* monoclinic Sn2Si5C [Pm], neutral silicon on the carbon site, 32-atom cell, from the pure elements: optB88-vdW (remark: doubtful: it includes the strain energy of another functional's geometry) formation energy E_f -2.51 eV
* Ba4As2ClI [P2/m], Br substituting for Cl, 1 in 4: hybrid DFT (HSE06) calculated maximum gap around the Fermi energy 1.803 eV, calculated energy separation between the highest filled and lowest empty states 1.803 eV
* trigonal Sn3SSe5 [P31m]: r2SCAN+rVV10 mean atomic volume 25.8 Å^3/atom
* rhombohedral Zn2Cd2S3Te(11-20) surface [R3m], 6.1 Å film: r2SCAN+SOC (remark: doubtful: it includes the strain energy of another functional's geometry) surface energy per unit area 0.30 J m⁻²